Simulation summary

| Crystal | Space group | Case | Method | Lowest zone-centre optic mode frequency (negative when imaginary) [cm^-1] |
|---|---|---|---|---|
| Y4RuCo | I422 | on the lattice of Sc4RuCo | DFT-r2SCAN | 80.79 |
| CsCuF₅ | Immm | - | HISS | 45.53 |
| V₄Ir | C2/m | - | DFT-PBEsol | 141.5 |
| RhNi₂Co₃ | P4/mmm | - | DFT-PBEsol | 107.5 |